Simulation summary

r²SCAN+rVV10 run on Bi2Ca2Eu2O (I4/mmm) finished: volume per atom = 28 Å^3/atom
r²SCAN run on GaRu2Sc8 (Imm2) finished: N(E_F) = 0.73 per eV per atom
HSE run on BaF4Pb (P4/mmm) finished: calculated bandgap = 5.3 eV
r²SCAN run on Ag5SnSr6 (Cmmm) finished: real part of the relative permittivity at 633 nm = -4.5, optical dielectric constant (imaginary part, 633 nm) = 8.2
r²SCAN run on Au2Cu5Pd4 (C2/m) finished: volume per atom = 14 Å^3/atom
r²SCAN+rVV10 run on As3La6OP2 (C2/m) finished: ε_2^inter(0.5 eV) = 1.0, ε_2^inter(0.75 eV) = 0.31, ε_2^inter(1 eV) = 0.46, ε_2^inter(1.25 eV) = 2.5, ε_2^inter(1.5 eV) = 5.6, ε_2^inter(2 eV) = 7.7
r²SCAN run on AgMnZr2 (P4/mmm) finished: ε_2^inter(0.5 eV) = 33, ε_2^inter(0.75 eV) = 29, ε_2^inter(1 eV) = 25, ε_2^inter(1.25 eV) = 25, ε_2^inter(1.5 eV) = 29, ε_2^inter(2 eV) = 23
r²SCAN+rVV10 run on C8H4CuN4NiS4 (P4_2/mmc) finished: ε_2^inter(3 eV) = 2.2, ε_2^inter(5 eV) = 2.0
r²SCAN run on ZrNb2Mn3 (P4/mmm) finished: N(E_F) = 0.87 per eV per atom
r²SCAN+U run on BiNiO6Sr2 (P2_1/c) finished: C11 = 198 GPa, C12 = 93.8 GPa, C13 = 103 GPa, C22 = 213 GPa, C23 = 86.9 GPa, C33 = 154 GPa
r²SCAN run on Al3Mn2Ti3 (Immm) finished: bulk modulus B_0 = 98 GPa
r²SCAN run on Ag3S4Ti (I-42m) finished: real part of the relative permittivity at 633 nm = 7.6, optical dielectric constant (imaginary part, 633 nm) = 1.3
r²SCAN run on F6LiPd (R-3) finished: ε_2^inter(3 eV) = 1.2, ε_2^inter(5 eV) = 3.6
r²SCAN+rVV10 run on C22H24Cl4Cu2N6S2 (P-1) finished: average QTAIM atomic volume of N = 15.6 Å³, average QTAIM atomic volume of H = 6.1 Å³, average QTAIM atomic volume of Cu = 11.2 Å³, average QTAIM atomic volume of C = 9.9 Å³, average QTAIM atomic volume of S = 21.7 Å³, average QTAIM atomic volume of Cl = 31.7 Å³
r²SCAN run on BGe3V5 (P6_3/mcm) finished: partial DOS of V 3d states at E_F per eV and V atom = 0.76, partial DOS of Ge 4s states at E_F per eV and Ge atom = 0.003, partial DOS of Ge 4p states at E_F per eV and Ge atom = 0.045, partial DOS of B 2p states at E_F per eV and B atom = 0.036
r²SCAN run on Bi2InPd7 (I4/mmm) finished: shear modulus = 38.5 GPa, elastic modulus (E) = 105 GPa, Poisson's ratio = 0.36, volumetric mass density = 11.3 g/cm^3, bulk modulus = 126 GPa, universal anisotropic index = 1.2
r²SCAN run on Zr2NiSi (Amm2) finished: μ_Ni = 0.20 Bohr magnetons
r²SCAN+U run on NiZrF6 (Fm-3m) finished: mean combined spin moment of each Ni atom and the polarization it induces = 2 Bohr magnetons
r²SCAN run on CoMg8 (I4/mmm) finished: formation energy = 0.1 eV/atom
r²SCAN+U run on O6Si2V (Pbca) finished: spin splitting between the valence band edges = 1.33 eV, energy separation between the spin-up and spin-down conduction band minima = 0.82 eV
r²SCAN run on AgHfPt2 (P4/mmm) finished: n(Hf 5d) per atom summed over filled states = 2.9, band center ε_5d − E_F of occupied Hf states = -3.73 eV, n(Pt 5d) per atom summed over filled states = 9.0, band center ε_5d − E_F of occupied Pt states = -3.65 eV, n(Ag 4d) per atom summed over filled states = 9.8, band center ε_4d − E_F of occupied Ag states = -5.17 eV
r²SCAN run on InPd4Sb (Pnma) finished: n(Pd 4d) per atom summed over filled states = 9.4, band center ε_4d − E_F of occupied Pd states = -2.92 eV, n(In 5s) per atom summed over filled states = 1.1, band center ε_5s − E_F of occupied In states = -6.08 eV, n(In 5p) per atom summed over filled states = 2.0, band center ε_5p − E_F of occupied In states = -3.30 eV
r²SCAN+rVV10 run on CdNa3SbSe4 (P2_1/c) finished: nearest-neighbour bond length d(Sb–Se) = 2.52 Å, nearest-neighbour bond length d(Cd–Se) = 2.64 Å, nearest-neighbour bond length d(Na–Se) = 2.92 Å
r²SCAN run on AgOTeY (P4/nmm) finished: electron effective mass m_n* (density of states) = 0.61 m0, effective density of states for electrons at T = 300 K = 1.2e+19 cm^-3, energy separation to the next conduction band = 0.00 eV, hole eff. mass = 0.50 m0, hole DOS mass m_dh = 2.8 m0, effective density of states in the valence band at 300 K = 1.2e+20 cm^-3